Computed values

| formula | space group | theory | r²SCAN bandgap Eg with SOC [eV] |
|---|---|---|---|
| GaY₂As | Cmcm, No. 63 | r2SCAN with spin-orbit coupling | 0.00 |
| CsCdAs | P4/nmm | r2SCAN with spin-orbit coupling | 0.40 |